An In atom (bonded to 5 O; to 6 O without the defect; 2.31 Å from the defect) at an O vacancy holding one H (charge +1; as H on metal; the missing O was bonded to 3 In and 1 Ga; nearest metals In at 2.0 Å, In at 2.2 Å, In at 2.3 Å, Ga at 2.8 Å and Zn at 3.2 Å) in amorphous In-Ga-Zn-O (In:Ga:Zn = 3:1:2) was studied in r2SCAN (remark: not checked against measurements; a learned potential made the glass; without the cell's charged background, about 0.2 eV higher per unit of positive charge; with the core hole its sign may differ), where its initial-state In 1s binding-energy shift (relative to its element's mean in the defect-free film) equals 0.11 eV and its initial-state In 1s binding-energy shift (relative to the same atom without the defect) equals 0.26 eV.
Within r2SCAN, an In atom (neighbours O at 2.11, 2.14, 2.21, 2.23, 2.24 and 2.26 Å; nearest metal Zn at 2.93 Å) in amorphous In-Ga-Zn-O (In:Ga:Zn = 4:2:3) (pristine, quenched model 2) (remark: not checked against measurements; a learned potential made the glass) is found to have an initial-state In 1s binding-energy shift (relative to its element's mean in the defect-free film) of -0.23 eV.